Computed values

## Ia-3 Dy2O3 (110)/Fm-3m Ar (110) interface
r2SCAN+rVV10 results
work of separation: 0.191 J/m²
shortest distance across: 3.02 Å
interface dipole: 0.383 eV

## I4/mmm CaO2 (001) covered by I4/mmm Ca4Sb2O (001)
r2SCAN+rVV10 with HSE06 band edges results
valence offset (film less substrate): 2.44 eV
conduction offset (film less substrate): -1.30 eV

## Pm-3m NbIr3 (100)/F-43m InP (100) interface
r2SCAN+rVV10 results
shortest distance across: 2.30 Å

## ZrS2 on HfNI
HSE06 with r2SCAN's spin-orbit shift results
theoretical lower sheet's gap: 1.37 eV
theoretical upper sheet's gap: 1.98 eV

## Fm-3m Ag (111)/I-42d AgGaTe2 (101) interface
r2SCAN+rVV10 results
shortest distance across: 2.72 Å
interface dipole: 0.00260 eV

## Ag (111) in contact with KMgF3 (110)
r2SCAN+rVV10 results
remark: this method failed a lab check: a work of adhesion's change between two substrates
work of separation: 0.440 J/m²
work of adhesion (at most twice the metal's surface energy): 0.443 J/m²
contact angle: 130 degrees

## Pnma YCuS2 (100)/F-43m GaAs (100) interface
r2SCAN+rVV10 results
work of separation: 0.638 J/m²
shortest distance across: 2.49 Å
interface dipole: -0.168 eV

## I4_1/amd MoB (001) contact to F-43m GaSb (110), lattice match 2
r2SCAN+rVV10 with HSE06 band edges results
remark: this method failed a lab check: a barrier's change between two metals on one substrate
electron barrier: 0.229 eV
hole barrier: 0.386 eV